Within r2SCAN+rVV10, Ta2Ru3Pd3 in Pmmm, no. 47 is found to have an electronic density of states near the Fermi level (within about 0.4 eV) of 0.663 states/eV per atom. The point defect Ir_Al in purple plague (AuAl2) (1 in 16) was studied in N12, where its electronic density of states near the Fermi level (within about 0.4 eV) equals 0.353 states/eV per atom. InGa5N5Sb in P3m1, no. 156 was studied in DFT-LDA, where its electronic density of states near the Fermi level (within about 0.4 eV) equals 0.111 states/eV per atom. Sr2MgIr4Ge3 in P-4m2 was studied in HSE06 hybrid DFT, where its electronic density of states near the Fermi level (within about 0.4 eV) equals 0.294 states/eV per atom. Within WC, the point defect O_i⁰ in Sr2ScTiO6 in C2/m, no. 12 (30-atom cell) is found to have an electronic density of states near the Fermi level (within about 0.4 eV) of 0.413 states/eV per atom, a total magnetization of the cell of 0.002 μ_B and a maximum local spin moment of 0.000 μ_B. A neutral Mo interstitial in MoSiC2 in R3m (32-atom cell) was studied in DFT (PBEsol), where its electronic density of states near the Fermi level (within about 0.4 eV) equals 0.340 states/eV per atom. The point defect V_Zn⁰ in TiNi6Zn in P4/mmm, no. 123 (32-atom cell) was studied in DFT (PBEsol), where its electronic density of states near the Fermi level (within about 0.4 eV) equals 1.001 states/eV per atom, its spin polarisation of the electronic states near the Fermi level equals -27.50 %, its total magnetization of the cell equals 5.669 μ_B and its maximum local spin moment equals 0.325 μ_B. Within DFT (PBEsol), the point defect V_Cr⁰ in HfCrPt6 in P4/mmm, no. 123 (32-atom cell) is found to have an electronic density of states near the Fermi level (within about 0.4 eV) of 0.859 states/eV per atom, a spin polarisation of the electronic states near the Fermi level of 40.06 %, a total magnetization of the cell of 7.249 μ_B and a maximum local spin moment of 2.784 μ_B. The point defect Ag_Cu (6-fold site) in ScCu5 in P6/mmm, no. 191 (1 in 30) was studied in r2SCAN meta-GGA, where its electronic density of states near the Fermi level (within about 0.4 eV) equals 0.540 states/eV per atom. MgRh2NiN in P4/mmm, no. 123 was studied in HSE06 hybrid DFT, where its electronic density of states near the Fermi level (within about 0.4 eV) equals 0.466 states/eV per atom. Within r2SCAN meta-GGA, the point defect Zr_i⁰ in Hf2ZrRh in P4/mmm, no. 123 (32-atom cell) is found to have an electronic density of states near the Fermi level (within about 0.4 eV) of 0.894 states/eV per atom. The point defect As_Ti⁰ in ZrTiAs2Te2 in Imm2, no. 44 (30-atom cell) was studied in OFR2, where its electronic density of states near the Fermi level (within about 0.4 eV) equals 0.336 states/eV per atom. Mn substituting for Hf in HfTiP in P31m (1 in 9) was studied in r2SCAN+rVV10, where its electronic density of states near the Fermi level (within about 0.4 eV) equals 0.672 states/eV per atom, its spin polarisation of the electronic states near the Fermi level equals 3.39 %, its total magnetization of the cell equals 4.539 μ_B and its maximum local spin moment equals 3.873 μ_B. I substituting for Se (site 1 of 4) in TaMoS2Se2 in P3m1 (1 in 12) was studied in HISS, where its electronic density of states near the Fermi level (within about 0.4 eV) equals 0.329 states/eV per atom. The point defect V_Te⁰ in Ti4BTe2 in I4/m, no. 87 (28-atom cell) was studied in r2SCAN+SOC (remark: doubtful: the average over energy may be far from the value at the Fermi level itself, and can even change the other way), where its electronic density of states near the Fermi level (within about 0.4 eV) equals 0.825 states/eV per atom. Within OFR2, MgAl11N8As4 in P3m1, no. 156 (middle pair) is found to have an electronic density of states near the Fermi level (within about 0.4 eV) of 0.091 states/eV per atom. Within r2SCAN meta-GGA, Hf3ZrRu4 in Pmmm, no. 47 is found to have an electronic density of states near the Fermi level (within about 0.4 eV) of 0.249 states/eV per atom. The point defect Mn_Li⁰ (site 1 of 2) in Li2MnZrSe4 in P2/m, no. 10 (32-atom cell) was studied in r2SCAN meta-GGA (remark: not the ground state), where its electronic density of states near the Fermi level (within about 0.4 eV) equals 0.120 states/eV per atom, its spin polarisation of the electronic states near the Fermi level equals -26.75 %, its total magnetization of the cell equals 24.2 μ_B and its maximum local spin moment equals 4.524 μ_B. Within r2SCAN+rVV10, the point defect Ge_In (6-fold site) in Ni2AgIn in P-3m1, no. 164 (1 in 9) is found to have an electronic density of states near the Fermi level (within about 0.4 eV) of 0.748 states/eV per atom. Within GAM, the point defect Pd_Ni (next to 12 Ni) in Ni3Cu3Al2 in P3m1, no. 156 (16.7% Pd) is found to have an electronic density of states near the Fermi level (within about 0.4 eV) of 0.812 states/eV per atom, a spin polarisation of the electronic states near the Fermi level of -44.73 %, a total magnetization of the cell of 2.6 μ_B and a maximum local spin moment of 0.774 μ_B. Y2LuAu5 in Amm2, no. 38 was studied in DFT (PBEsol), where its electronic density of states near the Fermi level (within about 0.4 eV) equals 0.547 states/eV per atom, its VRH shear modulus G equals 35.32 GPa, its modulus of elasticity (Hill average) equals 94.88 GPa, its highest Γ-point phonon frequency of the simulation cell equals 159.7 cm⁻¹, its isotropic Poisson ratio (VRH) equals 0.343 and its polycrystalline longitudinal sound velocity equals 3.355 km/s. Within HSE06 hybrid DFT, ScNi7 in P-6m2, no. 187 is found to have an electronic density of states near the Fermi level (within about 0.4 eV) of 0.326 states/eV per atom, a spin polarisation of the electronic states near the Fermi level of -37.40 % and a maximum local spin moment of 0.984 μ_B. Ir substituting for Co in Fe6CoGe in P4/mmm (1 in 4) was studied in DFT (PBEsol), where its electronic density of states near the Fermi level (within about 0.4 eV) equals 0.896 states/eV per atom, its spin polarisation of the electronic states near the Fermi level equals -16.02 %, its total magnetization of the cell equals 57.76 μ_B and its maximum local spin moment equals 2.432 μ_B. The point defect Au_Hf in dihafnium sulfide (Hf2S) in P63/mmc, no. 194 (1 in 16) was studied in r2SCAN meta-GGA, where its electronic density of states near the Fermi level (within about 0.4 eV) equals 0.372 states/eV per atom. La2Au4Ga3Sb in P-4m2, no. 115 was studied in HSE06 hybrid DFT, where its electronic density of states near the Fermi level (within about 0.4 eV) equals 0.398 states/eV per atom. Within r2SCAN+SOC, the point defect V_In⁰ in Y3Pt2AgIn3 in P31m, no. 157 (27-atom cell) is found to have an electronic density of states near the Fermi level (within about 0.4 eV) of 0.497 states/eV per atom. The point defect C_N (next to 4 Hf and 2 Zr) in Hf2Zr2NbN5 in I4mm, no. 107 (1 in 25) was studied in HSE12s, where its electronic density of states near the Fermi level (within about 0.4 eV) equals 0.250 states/eV per atom. The point defect V_Zr⁰ in ZrAsS in C2/m, no. 12 (30-atom cell) was studied in rMS-RPBEl, where its electronic density of states near the Fermi level (within about 0.4 eV) equals 0.273 states/eV per atom. A neutral Pt-on-Mg antisite in Mg3Y3PtSi2 in P-62m (27-atom cell) was studied in DFT (PBEsol), where its electronic density of states near the Fermi level (within about 0.4 eV) equals 0.448 states/eV per atom. Within DFT (PBEsol), a neutral Ga vacancy (site 2 of 2) in V12AuGa3 in Pmmm (32-atom cell) is found to have an electronic density of states near the Fermi level (within about 0.4 eV) of 1.328 states/eV per atom. The point defect Na_Ti (site 2 of 2) in D024 TiPt3 (1 in 8) was studied in HISS, where its electronic density of states near the Fermi level (within about 0.4 eV) equals 0.357 states/eV per atom. Within r2SCAN+SOC, the point defect Te_Se in Y2Ga2Se in R-3m, no. 166 (1 in 7) is found to have an electronic density of states near the Fermi level (within about 0.4 eV) of 0.219 states/eV per atom.